DFT results

According to rev-vdW-DF2, a nanosheet of PtSSe [P2₁/m] (1 layer thick) has an electron affinity of 4.50 eV. At the PBE level, HfN₂Ti(110) [P4/mmm] (6.6 Å slab) (remark: doubtful: it includes the strain energy of another functional's geometry) shows a surface energy of 1.38 J/m².